Crystal	Symmetry	System	Functional	Result
Ti₁₁Ca₁₂H₂O₃₃	P1, no. 1	-	r²SCAN+U	formation energy -3.3 eV per atom
Mo9O23F8	P1	(001) surface	r²SCAN+U+rVV10	surface energy σ 0.1 J/m^2
tetragonal BaO₂	-	-	r²SCAN	mean specific surface energy of the Wulff polyhedron 0.43 J/m^2; Wulff area ratio A_{hkl}/A_total for the dominant form 58 %; Wulff shape flatness 1.43; degree of elongation of the equilibrium particle shape 1; Wulff shape sphericity Ψ 0.79; formation energy at a particle size of 5 nm -2.020 eV per atom
Cu₂ThP₂	P3̄m1, no. 164	-	HSE06	calculated minimum direct band gap 0.98 eV; calculated band gap including spin-orbit coupling 0.35 eV
Sn₆Al₃PtPd₅Ni₃Hf₉Li₃	Cm, no. 8	-	HSE06	calculated minimum direct band gap 0.79 eV; calculated band gap including spin-orbit coupling 0.73 eV
FeBi₂NaO₆(101̄7) slab	R3, no. 146	-	r²SCAN+U+rVV10	surface energy σ 0.9 J/m^2
Cu₃Y₂O₆	C2/m, no. 12	-	r²SCAN+U	magnetization M 0.0 μB per atom
Gd2FeN3	Immm	-	r²SCAN	atomic volume 13 A^3/atom